Calculated properties

* GaF3(01-12) at its fivefold site, top Ga atom (originally bonded to 5 F) carrying 3 CH3 (the surface has 3 F fewer), 2.01 nm² cell: r2SCAN+rVV10 (remark: a state may be metastable) atomic charge of Ga from Bader analysis 1.45 e, total ligand charge by Bader partitioning -0.96 e, Δz of the Ga atom (positive outward) 2.92 angstrom, shortest gallium–surface bond length 1.97 angstrom, number of bonds still linking the Ga atom to the surface 1
* β-Ga2O3(010) slab with a fluorinated surface holding 11.6 F per nm², top Ga atom (originally bonded to 3 F and 2 O) carrying 3 OCH3 (the surface has 3 F fewer), 1.37 nm² surface cell: r2SCAN+rVV10 (remark: a state may be metastable; the surface is metastable, as it has a lower form) atomic charge of Ga from Bader analysis 2.00 e, total ligand charge by Bader partitioning -1.86 e, Δz of the Ga atom (positive outward) 0.04 angstrom, shortest gallium–surface bond length 1.85 angstrom, number of bonds still linking the Ga atom to the surface 2